We ran r²SCAN on the (110) surface of ScRhCuAl (space group F-43m) (13.1 Å film) and found that its electron work function is 3.95 eV.
When the (11-20) surface of MgScIr2Ga2 (space group P-3m1) (6.5 Å film) is calculated with PBEsol, the calculated VBM–CBM gap is 0.00 eV.
We ran HSE06 on Ge5Si (space group R32) and found that its calculated width of the largest electronic gap close to E_F is 0.626 eV and its calculated energy separation between the highest filled and lowest empty states is 0.626 eV.
We ran PBEsol on hexagonal Zr3Ta3Si2Ge (space group P-62m, No. 189) and found that its V/N is 17.7 Å^3/atom.
When orthorhombic CrMoFe (space group Cmmm, No. 65) is calculated with SCAN+rVV10 (remark: doubtful: it includes the strain energy of another functional's geometry), the E_f is 0.17 eV atom⁻¹.
When monoclinic Ag3Br4Cl (space group Cm, No. 8) is calculated with PBEsol, the E_f is -0.40 eV atom⁻¹.
When trigonal Tb3Mn3Ga2Si (space group P31m, No. 157) is calculated with PBEsol+DMFT, the largest long-lived d-shell local moment in the paramagnetic state is 2.847 μB and the max. d-shell μ_inst is 3.202 μB.
When the neutral Mo vacancy in triclinic Ta2Mo2C3 (space group P-1, No. 2) (28 atoms per supercell) is calculated with HSE12s+SOC, the DOS near E_F (about ±0.4 eV) is 0.318 states/eV per atom.